LaYAg2 [Fm-3m, #225]
functional: PBEsol
c44: 25.25 GPa
VRH Poisson's ratio: 0.359
longitudinal wave velocity of the polycrystalline aggregate: 3.531 km/s
polycrystalline transverse sound velocity: 1.656 km/s
elastic-constant Debye temperature TD: 190.2 K